First-principles data

When the gas-phase abstraction reaction of SiH$_3$N(CH$_3$)$_2$ with NH$_2$ to give SiH$_2$N(CH$_3$)$_2$ and NH$_3$ is calculated with ωB97M-V//ωB97X-D3(BJ) (remark: this method missed its lab check on activation energies), the doublet TS enthalpy relative to isolated reactants (T = 298 K) is 13.6 kJ/mol.
We ran ωB97M(2)//PBE0-D3(BJ) on the gas-phase reaction ZrCl3(NHiPr) → ZrHCl3 + HN=CMe2 (remark: not checked against measurements; the saddle lies below the separated products) and found that its ΔH^‡(298 K), single step is 151.3 kJ/mol.
We ran CCSD(T)//PBE0-D3(BJ) on the gas-phase reaction TeH(OEt) → TeH(OH) + C2H4 (remark: not checked against measurements) and found that its ΔH^‡(298 K), single step is 245.2 kJ/mol.
When the gas-phase reaction In(iPr-amd) + H2O → In(OH) + HiPr-amd (iPr-amd: N,N'-diisopropylacetamidinato) is calculated with PBE0-D3(BJ) (remark: not checked against measurements; the saddle lies below the separated products; the reactants first form a complex; the barrier from the reactants' complex may be much higher), the ΔH‡ (298 K), one step, relative to separated reactants is -27.3 kJ/mol and the ΔS^‡ of the elementary step at 298 K and 1 bar, vs. separated reactants is -170 J/(mol K).
When the gas-phase reaction HfCpCl3 + HOSiH2OSiH2OH → Hf(OSiH2OSiH2OH)Cl3 + CpH (second reactant: a molecular model of a pair of neighbouring silanols; surface modeled: silica) is calculated with PBE0-D3(BJ)//ωB97X-D3(BJ) (remark: not checked against measurements; a proton relay through the neighboring OH wasn't searched, and can be far lower; another of the model's groups binds in the highest saddle, which may lie too low), the H(TS) − H(separated reactants) at 298 K on the singlet (S = 0) surface is 8.7 kJ/mol.
When the reaction of Si(CH$_3$)$_4$ with SiH$_4$ to form CH$_3$Si(CH$_3$)$_2$SiH$_3$ and CH$_4$ in the gas phase is calculated with PBE0-D3(BJ)//ωB97X-D3(BJ) (remark: not checked against measurements), the H(TS) − H(separated reactants) at 298 K on the singlet (S = 0) surface is 299.2 kJ/mol.
When the gas-phase reaction Hf(CH3)2Cp2 + HOSiH2OSiH2OH → Hf(OSiH2OSiH2OH)(CH3)2Cp + CpH (second reactant: a molecular model of a pair of neighbouring silanols; surface modeled: silica) is calculated with ωB97M-V//ωB97X-D3(BJ) (remark: not checked against measurements; a proton relay through the neighboring OH wasn't searched, and can be far lower; another of the model's groups binds in the highest saddle, which may lie too low; part of the path wasn't followed, so the barrier may be higher), the H(TS) − H(separated reactants) at 298 K on the singlet (S = 0) surface is 44.4 kJ/mol.
We ran ωB97M(2)//PBE0-D3(BJ) on the gas-phase reaction Ta(OMe)5 + HF → TaF(OMe)4 + MeOH (remark: not checked against measurements; the reactants first form a complex; a lower saddle may have been missed; the barrier from the reactants' complex may be much higher) and found that its ΔH‡ (298 K), one step, relative to separated reactants is -35.3 kJ/mol.
We ran CCSD(T)//PBE0-D3(BJ) on the gas-phase reaction PH3 + H2O → PH2(OH) + H2 (remark: not checked against measurements; the barrier from the reactants' complex may be much higher) and found that its ΔH‡ (298 K), one step, relative to separated reactants is 284.8 kJ/mol.
We ran CCSD(T)//ωB97X-D3(BJ) on the oxidative addition reaction CuCl + CH$_4$ → CuH(CH$_3$)Cl in the gas phase (remark: the same calculation in ωB97M-V missed its lab check on activation energies; a large T1 diagnostic; its basis overbinds saddles with such heavy atoms, so the barrier is probably too low) and found that its ΔH‡(298 K) relative to separated reactants on the triplet surface is 345.8 kJ/mol.
When the gas-phase silylation CuI + Si2H6 → Cu(SiH3) + SiH3I is calculated with r²SCAN-D4//ωB97X-D3(BJ) (remark: not checked against measurements; the saddle lies below the separated products), the H(TS) − H(separated reactants) at 298 K on the singlet (S = 0) surface is -51.1 kJ/mol.
We ran ωB97M(2)//PBE0-D3(BJ) on the gas-phase reaction Zn(C2H5)(dmap) → ZnH(C2H5) + CH3N(CH3)CH2C(CH3)O (dmap: 1-dimethylamino-2-propoxide) (remark: the same calculation in ωB97M-V missed its lab check on main-group barriers; the saddle lies below the separated products) and found that its ΔH‡_298 (single step) is 146.6 kJ/mol.